Computed values

Ba2 Mn1 O2 S4 U1 (space group I4/mmm) by PBEsol (remark: doubtful: the gap is so narrow that the bands may be inverted) → hole effective mass (harmonic mean over directions) 1.754 m_0
ordered CsSrAs₀.₅Sb₀.₅ (space group P4mm), neutral antisite strontium on the cesium sublattice (Sr_{Cs}) (14-fold site), 24-atom cell by AM05 (remark: doubtful) → total spin moment per cell 0.001 Bohr magnetons, maximum local spin moment 0.000 Bohr magnetons
Au3 Bi2 Mg8 (space group Cmmm) by SevenNet-l3i5 (machine-learned potential) → compression modulus 43 GPa
S6 Se4 Sn3 Ti2 (space group P3m1), arsenic incorporated on the selenium sublattice (As_{Se}) (site 1 of 4), 1 in 12 by LDA → calculated energy gap between occupied and unoccupied states 0.000 eV
ordered YHf₀.₅Zr₀.₅N₂ (space group P2/m), neutral hafnium vacancy (V_{Hf}), 64-atom cell by TM (remark: doubtful) → D(E) averaged from about 0.4 eV below to about 0.4 eV above EF 0.165 states/eV per atom
TaNb7As2P6 (space group Cm), neutral As vacancy (next to 6 Nb), 32-atom cell by r2SCAN+SOC → D(E) averaged from about 0.4 eV below to about 0.4 eV above EF 0.337 states/eV per atom
Rh4Ni (space group I4/m), neutral Ni-on-Rh antisite, 30-atom cell by PBEsol → D(E) averaged from about 0.4 eV below to about 0.4 eV above EF 1.547 states/eV per atom
C2 Cr1 Sc2 (space group C2/m), vanadium incorporated on the chromium sublattice, 1 in 6 by SevenNet-0 (machine-learned potential) → substitution energy E_sub 0.01 eV
Cl4 Cs2 O2 Ru1 (1 0 0) (space group I4/mmm), 14.5 Å film by rev-vdW-DF2 → IP 6.31 eV
In3 Mo1 Pt12 (space group P4/mmm), neutral indium vacancy (V_{In}) (site 2 of 2), 32-atom cell, from the pure elements by PET-OMat-S (machine-learned potential) → formation energy E_f 2.38 eV
Co1 Si2 Ta1 Zr1 (space group I4̄m2) by HSE12s → D(E) averaged from about 0.2 eV below to about 0.2 eV above EF 0.354 states/eV per atom, spin polarization near EF 16.07 %, maximum local spin moment 2.048 Bohr magnetons
L12 Pt₃Sn (3 1 1) (space group Pm3̄m), 4.8 Å film by PBEsol → D(E) averaged from about 0.2 eV below to about 0.2 eV above EF 0.744 states/eV per atom
Ag4 In5, (100) slab, about 10 Å thick, with Au for the outermost In by HSE06 (remark: doubtful: the cells may differ in a second way, such as a distortion that only some of them made, so their differences needn't come from the stated change) → D(E) averaged from about 0.2 eV below to about 0.2 eV above EF 0.354 states/eV per atom
ScAu4Zn3 (space group P4/mmm), neutral Sc-on-Au antisite, 32-atom cell by TM → D(E) averaged from about 0.4 eV below to about 0.4 eV above EF 0.392 states/eV per atom
Nb1 S8 Se2 W4 (space group Cm), two-dimensional structure, 2 layers by r2SCAN+rVV10 → cleaving energy 0.41 J/m²
B8 AlAs, lead incorporated on the aluminum sublattice (Pb_{Al}), 1 in 18 by SCAN+rVV10 (remark: doubtful: it includes the strain energy of another functional's geometry) → substitution energy E_sub 1.98 eV